Simulation summary

- F5 Fr2 Ni1 (P4/mmm): r²SCAN+U field gradient Vzz (Fr) 32.4 ×10²¹ V/m², field gradient's asymmetry (Fr) 0.68, field gradient Vzz (Ni) -8.35 ×10²¹ V/m², field gradient's asymmetry (Ni) 0.00, quadrupole coupling size (Ni) 32.7 MHz, highest NQR line (Ni) 16.4 MHz
- Ag1 Ge3 Te4 Y8 (R3̄m): r²SCAN+rVV10 field gradient Vzz (Ag) -2.31 ×10²¹ V/m², field gradient's asymmetry (Ag) 0.00, field gradient Vzz (Ge) 2.62 ×10²¹ V/m², field gradient's asymmetry (Ge) 0.86, quadrupole coupling size (Ge) 12.4 MHz, highest NQR line (Ge) 1.94 MHz
- La2 Mn1 Sb4 (P4̄m2): r²SCAN+rVV10 field gradient Vzz (La) 3.39 ×10²¹ V/m², field gradient's asymmetry (La) 0.86, quadrupole coupling size (La) 16.9 MHz, highest NQR line (La) 3.33 MHz, field gradient Vzz (Mn) 1.58 ×10²¹ V/m², field gradient's asymmetry (Mn) 0.00
- C₁₄H₂₀N₂O₃S (P1̄): r²SCAN+rVV10 field gradient Vzz (S) 6.46 ×10²¹ V/m², field gradient's asymmetry (S) 0.17, quadrupole coupling size (S) 10.8 MHz, highest NQR line (S) 5.45 MHz
- Pd4Se (P-421c): r2SCAN field gradient Vzz (Se) 2.36 ×10²¹ V/m², field gradient's asymmetry (Se) 0.00
- Ag3 Br3 F1 (Cmcm): r²SCAN+rVV10 field gradient Vzz (F) 10.6 ×10²¹ V/m², field gradient's asymmetry (F) 0.72
- F10 Mn1 Sr4 (I4/m): r²SCAN+U field gradient Vzz (Sr) 1.62 ×10²¹ V/m², field gradient's asymmetry (Sr) 0.75, quadrupole coupling size (Sr) 12.0 MHz, highest NQR line (Sr) 1.90 MHz, field gradient Vzz (Mn) 0.033 ×10²¹ V/m², field gradient's asymmetry (Mn) 0.00
- Bi2 Ca2 Pd3 (C2/m): r2SCAN field gradient Vzz (Ca) -1.30 ×10²¹ V/m², field gradient's asymmetry (Ca) 0.88, quadrupole coupling size (Ca) 1.28 MHz, highest NQR line (Ca) 0.252 MHz, field gradient Vzz (Bi) -31.2 ×10²¹ V/m², field gradient's asymmetry (Bi) 0.81
- Ba1 Pt1 Zn2 (R3m): r2SCAN field gradient Vzz (Ba) -14.5 ×10²¹ V/m², field gradient's asymmetry (Ba) 0.00, quadrupole coupling size (Ba) 82.8 MHz, highest NQR line (Ba) 41.4 MHz
- Ca1 Cd2 Cl6 (R3): r²SCAN+rVV10 field gradient Vzz (Ca) 0.32 ×10²¹ V/m², field gradient's asymmetry (Ca) 0.00, quadrupole coupling size (Ca) 0.314 MHz, highest NQR line (Ca) 0.067 MHz
- SrMgCd2F8 (P2/m): r2SCAN field gradient Vzz (Sr) 10.2 ×10²¹ V/m², field gradient's asymmetry (Sr) 0.33, quadrupole coupling size (Sr) 74.9 MHz, highest NQR line (Sr) 12.4 MHz, field gradient Vzz (Mg) 0.55 ×10²¹ V/m², field gradient's asymmetry (Mg) 0.71
- CoNi5Ga6 (Immm): r2SCAN field gradient Vzz (Co) 0.50 ×10²¹ V/m², field gradient's asymmetry (Co) 0.37, quadrupole coupling size (Co) 5.08 MHz, highest NQR line (Co) 1.07 MHz
- C₉H₁₁AlO₂S (P1̄): r²SCAN+rVV10 field gradient Vzz (Al) -7.37 ×10²¹ V/m², field gradient's asymmetry (Al) 0.51, quadrupole coupling size (Al) 26.1 MHz, highest NQR line (Al) 7.50 MHz, field gradient Vzz (S) -20.6 ×10²¹ V/m², field gradient's asymmetry (S) 0.93
- As1 Ir1 Sb1 (P2₁/c): r2SCAN field gradient Vzz (Sb) -23.9 ×10²¹ V/m², field gradient's asymmetry (Sb) 0.51, quadrupole coupling size (Sb) 314 MHz, highest NQR line (Sb) 90.0 MHz, field gradient Vzz (As) -7.40 ×10²¹ V/m², field gradient's asymmetry (As) 0.99
- B2 C2 Lu1 (P4/mbm): r2SCAN field gradient Vzz (Lu) 6.01 ×10²¹ V/m², field gradient's asymmetry (Lu) 0.00, quadrupole coupling size (Lu) 507 MHz, highest NQR line (Lu) 109 MHz, field gradient Vzz (B) 1.37 ×10²¹ V/m², field gradient's asymmetry (B) 0.27
- Cu1 Sc1 Y2 (Pnma): r2SCAN field gradient Vzz (Y) -5.56 ×10²¹ V/m², field gradient's asymmetry (Y) 0.30, field gradient Vzz (Sc) -1.91 ×10²¹ V/m², field gradient's asymmetry (Sc) 0.70, quadrupole coupling size (Sc) 10.2 MHz, highest NQR line (Sc) 2.06 MHz
- C₁₅H₉ClO (P2₁): r²SCAN+rVV10 field gradient Vzz (O) -17.7 ×10²¹ V/m², field gradient's asymmetry (O) 0.28, quadrupole coupling size (O) 11.0 MHz, highest NQR line (O) 3.24 MHz, field gradient Vzz (Cl) 34.0 ×10²¹ V/m², field gradient's asymmetry (Cl) 0.11
- RbInUBr6 (P-31c): r²SCAN+U field gradient Vzz (Rb) 1.01 ×10²¹ V/m², field gradient's asymmetry (Rb) 0.00, quadrupole coupling size (Rb) 3.27 MHz, highest NQR line (Rb) 1.63 MHz, field gradient Vzz (In) 1.60 ×10²¹ V/m², field gradient's asymmetry (In) 0.00
- Am1 Nb1 O4 (P2/c): r2SCAN field gradient Vzz (Nb) -10.5 ×10²¹ V/m², field gradient's asymmetry (Nb) 0.21, quadrupole coupling size (Nb) 81.1 MHz, highest NQR line (Nb) 13.5 MHz
- Ag1 Bi2 Ca3 Sn3 (P6̄2m): r²SCAN+rVV10 field gradient Vzz (Ca) 0.34 ×10²¹ V/m², field gradient's asymmetry (Ca) 0.89, quadrupole coupling size (Ca) 0.334 MHz, highest NQR line (Ca) 0.065 MHz, field gradient Vzz (Ag) -3.74 ×10²¹ V/m², field gradient's asymmetry (Ag) 0.00
- YZnGa (P63/mmc): r2SCAN field gradient Vzz (Y) -1.88 ×10²¹ V/m², field gradient's asymmetry (Y) 0.00, field gradient Vzz (Zn) 7.41 ×10²¹ V/m², field gradient's asymmetry (Zn) 0.00, quadrupole coupling size (Zn) 21.8 MHz, highest NQR line (Zn) 6.55 MHz
- W2Rh9Ga (P4/mmm): r2SCAN field gradient Vzz (W) 1.23 ×10²¹ V/m², field gradient's asymmetry (W) 0.00, field gradient Vzz (Ga) 1.45 ×10²¹ V/m², field gradient's asymmetry (Ga) 0.00, quadrupole coupling size (Ga) 5.97 MHz, highest NQR line (Ga) 2.99 MHz
- MnPd9Te2 (P4/mmm): r2SCAN field gradient Vzz (Mn) 0.86 ×10²¹ V/m², field gradient's asymmetry (Mn) 0.00, quadrupole coupling size (Mn) 6.85 MHz, highest NQR line (Mn) 2.05 MHz, field gradient Vzz (Te) 6.36 ×10²¹ V/m², field gradient's asymmetry (Te) 0.00
- Al2 Mn1 Sc6 (P6̄2m): r2SCAN field gradient Vzz (Mn) 4.02 ×10²¹ V/m², field gradient's asymmetry (Mn) 0.00, quadrupole coupling size (Mn) 32.1 MHz, highest NQR line (Mn) 9.63 MHz, field gradient Vzz (Al) 3.62 ×10²¹ V/m², field gradient's asymmetry (Al) 0.00